DFT results

Q: What does r2SCAN+rVV10 give for a free-standing (100) slab of tetragonal (P42/nmc) HfO2 with 8 cation layers (indexed on a 3.6 × 3.6 × 5.2 Å cell, bare) (remark: not checked against measurements; the film left that phase as it relaxed, and what it became depends on the search)?
A: The average cation Bader charge in cation layer 1 from the surface (averaged over both surfaces) is 2.60 e, the average cation Bader charge in cation layer 2 from the surface (averaged over both surfaces) is 2.63 e, the average cation Bader charge in cation layer 3 from the surface (averaged over both surfaces) is 2.64 e and the average cation Bader charge in cation layer 4 from the surface (averaged over both surfaces) is 2.65 e.

Q: What does r2SCAN+rVV10 give for a free-standing rock-salt (Fm-3m) MgO(100) slab with 8 cation layers (2×2 cell, with 1 H2O taken up on each face per 35 Å² cell) (remark: not checked against measurements)?
A: The average cation Bader charge in cation layer 1 from the surface (averaged over both surfaces) is 1.68 e, the average cation Bader charge in cation layer 2 from the surface (averaged over both surfaces) is 1.67 e, the average cation Bader charge in cation layer 3 from the surface (averaged over both surfaces) is 1.67 e and the average cation Bader charge in cation layer 4 from the surface (averaged over both surfaces) is 1.67 e.

Q: What does r2SCAN+rVV10 give for an isolated slab with 5 metal-atom layers built from bulk P21/c ZrO2 in the (-111) orientation (with 1 × (O replaced by 2 F) on each face per 44 Å² cell) (remark: not checked against measurements)?
A: The average cation Bader charge in cation layer 1 from the surface (averaged over both surfaces) is 2.68 e, the average cation Bader charge in cation layer 2 from the surface (averaged over both surfaces) is 2.68 e and the average cation Bader charge in cation layer 3 from the surface (averaged over both surfaces) is 2.67 e.

Task: estimate the r2SCAN+rVV10 result for a freestanding (010)-oriented brookite (Pbca) TiO2 film 7 cation layers thick (indexed on a 9.2 × 5.4 × 5.1 Å cell, bare) (remark: not checked against measurements).
Answer: average cation Bader charge in cation layer 1 from the surface (averaged over both surfaces) 2.26 e, average cation Bader charge in cation layer 2 from the surface (averaged over both surfaces) 2.33 e, average cation Bader charge in cation layer 3 from the surface (averaged over both surfaces) 2.35 e and average cation Bader charge in cation layer 4 from the surface (averaged over both surfaces) 2.35 e

Task: estimate the r2SCAN+rVV10 result for a free-standing Hf0.5Zr0.5O2 slab (parent phase: polar orthorhombic Pca21, orientation: (111), cation layers: 5) (polar axis c, Hf and Zr in alternate planes, with 4 H2O taken up on each face and 1 × (H⁺ taken off on the positive face and H⁺ added on the negative face) per 45 Å² cell) (remark: not checked against measurements).
Answer: mean QTAIM charge of the cations in cation plane 1 from the surface at the positive end of the polarization 2.68 e, mean QTAIM charge of the cations in cation plane 2 from the surface at the positive end of the polarization 2.67 e, mean QTAIM charge of the cations in cation plane 3 from the surface at the positive end of the polarization 2.67 e, mean QTAIM charge of the cations in cation plane 4 from the surface at the positive end of the polarization 2.67 e and mean QTAIM charge of the cations in cation plane 5 from the surface at the positive end of the polarization 2.67 e

Task: estimate the r2SCAN+rVV10 result for a (001) slab in vacuum with 6 cation layers cleaved from bulk θ-Al2O3 (space group C2/m) (indexed on a 11.8 × 2.9 × 5.6 Å cell, at -2% biaxial strain, bare) (remark: not checked against measurements).
Answer: average cation Bader charge in cation layer 1 from the surface (averaged over both surfaces) 2.50 e, average cation Bader charge in cation layer 2 from the surface (averaged over both surfaces) 2.50 e and average cation Bader charge in cation layer 3 from the surface (averaged over both surfaces) 2.50 e

Task: estimate the r2SCAN+rVV10 result for a free-standing rock-salt (Fm-3m) ZnO(100) slab with 4 cation layers (bare) (remark: not checked against measurements).
Answer: average cation Bader charge in cation layer 1 from the surface (averaged over both surfaces) 1.30 e and average cation Bader charge in cation layer 2 from the surface (averaged over both surfaces) 1.31 e